Task: estimate the r2SCAN, against HSE06's band edges result for a Zn antisite on the Sn site in ZnIn₂SnO₆ (R3).
Answer: donor depth below Ec 2.45 eV, acceptor ionization energy 1.44 eV and deepest defect energy level (above the VBM or below the CBM, whichever is closer) 1.44 eV

Q: What does r2SCAN+rVV10, against HSE06's band edges give for a Ge substitutional on S in HgCd₃S₄ (P4̄3m)?
A: The donor depth below Ec is 0.57 eV, the acceptor ionization energy is 1.38 eV, the deepest defect energy level (above the VBM or below the CBM, whichever is closer) is 0.74 eV, the photon energy ħω_max at the maximum of the defect emission band is 0.00 eV and the classical barrier for nonradiative carrier capture is 0.01 eV.